First-principles data

## TiMoAlC (P63mc), (11-20) surface, 6.0 Å film
r²SCAN results
surface energy per unit area: 2.7 J/m^2

## PtTa2Se6 (C2/m)
r2SCAN+D3(BJ) results
average volume per atom: 22 Å³ per atom

## magnesium tin nitride(100) slab (Pna2_1), d_slab = 11.8 Å
HSE06 results
average nearest-neighbour interatomic distance: 2.013 angstrom
vertical distance between the film's topmost and bottommost nuclei: 9.864 angstrom
shortest interatomic contact: 1.957 angstrom

## SnPt4Se10 (P-3m1)
OFR2 results
DOS near EF (about ±0.4 eV): 0.194 states/eV per atom

## Sr2TaNb4O9 (P4/mmm), carbon-on-oxygen substitution (C_O) (next to 2 Ta), 1-in-18 replacement
HSE06 results
DOS near EF (about ±0.4 eV): 0.114 states/eV per atom

## zinc tungstate, (001) slab, thickness ≈ 8 Å, indexed as {101} in the underlying tetragonal cell, Se substituted for the outermost O
HSE06 results
ionization potential (IP): 6.3 eV

## cobalt(II) sulfide (P-3m1), bismuth-on-cobalt substitution (Bi_Co), 1-in-18 replacement
PBEsol+DMFT results
largest long-lived d-shell local moment in the paramagnetic state: 1.212 μ_B
max. instantaneous d moment: 1.745 μ_B

## LaYAsSb(11-20) slab (R3m), d_slab = 6.5 Å
AM05 results
remark: doubtful: it includes the strain energy of another functional's geometry
surface energy per unit area: 1.2 J/m^2

## BaVSnF6 (P1), neutral native tin interstitial (Sn_i), cell size N_atoms = 27
HSE06 results
calculated E_gap (HOMO-LUMO): 1.314 eV
net magnetic moment of the simulation cell (spin only): 9 μ_B
largest local spin magnetic moment μ_spin: 2.587 μ_B

## Ni2AlP (P2_1/c)
MACE-MPA-0 (machine-learned potential) results
average volume per atom: 13 Å³ per atom

## Sr2Pd4GeAs3 (P-4m2)
r2SCAN+rVV10 results
DOS near EF (about ±0.4 eV): 0.493 states/eV per atom

## YMnC2 (P6_3/mmc)
PBEsol results
C13: 113.8 GPa
C33: 372.3 GPa
C44: 144.9 GPa
largest local spin magnetic moment μ_spin: 1.639 μ_B
VRH Poisson's ratio: 0.210
longitudinal sound speed in the polycrystalline material: 7.248 km s⁻¹

## Ni4Al(001) slab (Imma), d_slab = 11.9 Å
optPBE-vdW results
remark: doubtful: it includes the strain energy of another functional's geometry
surface energy per unit area: 2.1 J/m^2

## TaSe2H (R3m), 2D form, thickness of 3 layers
r2SCAN+D3(BJ) results
remark: doubtful
electron affinity (EA): 3.8 eV

## SrRuSi2 (P2_1/m)
PBEsol results
DOS near EF (about ±0.2 eV): 0.420 states/eV per atom
polycrystalline shear modulus in the Voigt-Reuss-Hill approximation: 57.30 GPa
VRH Young's modulus: 146.0 GPa
VRH Poisson's ratio: 0.274
longitudinal sound speed in the polycrystalline material: 5.847 km s⁻¹
shear sound speed (polycrystalline): 3.261 km s⁻¹

## LaCoSb2(100) slab (P4/nmm), d_slab = 6.5 Å
HISS results
remark: doubtful
DOS near EF (about ±0.2 eV): 0.225 states/eV per atom
degree of spin polarisation around EF: -0.92 %

## CsAlSe2 (C2/c), (001) surface, 11.1 Å film
rSCAN results
calculated minimum direct band gap: 3.009 eV

## Zr5Ru4Ni (P4/mmm)
LDA results
DOS near EF (about ±0.2 eV): 0.634 states/eV per atom

## copper thiophosphate (Pmn2_1), chromium-on-copper substitution (Cr_Cu) (site 1 of 2), 16.7% Cr substitution
DD-r2SCANH results
calculated widest DOS gap near the Fermi level EF: 1.512 eV
calculated E_gap (HOMO-LUMO): 1.512 eV
net magnetic moment of the simulation cell (spin only): 5 μ_B
largest local spin magnetic moment μ_spin: 3.994 μ_B

## Ti3MoRh2 (P4/mmm), (110) surface, 6.6 Å film
PBEsol results
WF: 4.4 eV

## NbOBrI2 (C2), tin-on-niobium substitution (Sn_Nb), 16.7% Sn substitution
LDA results
calculated widest DOS gap near the Fermi level EF: 0.737 eV
calculated E_gap (HOMO-LUMO): 0.000 eV

## B2 TiRu (Pm-3m), Rh substituting for Ti, 1 in 16
HSE06 results
ΔE_sub: 3.2 eV

## Al5S8 (F-43m), phosphorus-on-sulfur substitution (P_S) (3-fold site), 1-in-32 replacement
mBEEF results
DOS near EF (about ±0.4 eV): 0.238 states/eV per atom

## Nb4N5(110) slab (I4/m), d_slab = 9.7 Å
PET-OMat-S (machine-learned potential) results
surface energy per unit area: 1.9 J/m^2

## Ag2HgGeSe2Te2(110) slab (Fmm2), d_slab = 15.3 Å
r²SCAN results
calculated minimum direct band gap: 0.957 eV

## RhAu4 (I4/m)
r2SCAN+SOC results
remark: doubtful: it includes the strain energy of another functional's geometry
ΔHf: 0.1 eV/atom

## InSeS (P2_1/c), gallium-on-indium substitution (Ga_In), 1-in-8 replacement
optB88-vdW results
calculated widest DOS gap near the Fermi level EF: 1.290 eV
calculated E_gap (HOMO-LUMO): 1.290 eV

## LaY4P5 (Immm)
SevenNet-0 (machine-learned potential) results
ΔHf: -1.6 eV/atom

## iodine monochloride (Cm), sulfur-on-chlorine substitution (S_Cl) (2-fold site), 1-in-16 replacement
rVV10 results
remark: doubtful: it relaxed to a cell whose proportions differ from the given one's by over 8%
ΔE_sub: 1.3 eV

## Ti4Si3Ge (P2/m), neutral vacant silicon site (Va_Si) (site 3 of 3), 32-atom supercell, elemental reference states
HSE06 results
remark: doubtful: it includes the strain energy of another functional's geometry
energy of formation: 2.3 eV

## L12 trinickel aluminide
HSE06 results
net magnetic moment μ: 0.3 μB per atom
observed: saturation moment per atom = 0.0575 μB (L12)

## high-pressure δ-vanadium pentoxide, platinum-on-vanadium substitution (Pt_V), 25% Pt substitution
r²SCAN results
unit-cell edge length a: 12.22 angstrom
lattice constant b: 4.651 angstrom
c-axis length: 5.255 angstrom
average bond length at the dopant site (3 nearest neighbors): 1.944 angstrom
volume change per atom: 2.446 %